DFT results

HISS predicts that Te on O's site in monoclinic HfO2 (P21/c) (on the O site with 4 Hf neighbours at a mean 2.20 Å, net spin 1 μB at charge +5 and 0 μB at charge +4, in a metastable form at charge +5) (remark: it has rearranged away from the named sites; one charge is never the lowest (negative U); an unsure charge correction; the host also self-traps holes; such values missed their lab check) has a vertical PL energy, valence band hole captured by the defect at q = +4 of 0.10 eV and a vertical optical transition energy for hole ionization at q = +5 of 2.36 eV.